Calculated properties

At the PBEsol level, Bi incorporated on the Ge sublattice in CdCuGe (Ima2) (1 in every 8 substituted) shows a substitutional energy of 0.22 eV.
According to SCAN, YSc$_2$Al$_3$N$_6$ (Cm) has a calculated energy gap of 1.43 eV.
According to PBE0@PBE, Zn$_3$S$_2$Se(11-20) surface (P3m1) (d$_{slab}$ = 5.8 Å) has a calculated energy gap of 3.99 eV.
According to PBEsol, SnCa3Hf4O12 (Im-3) has a calculated energy gap of 4.28 eV.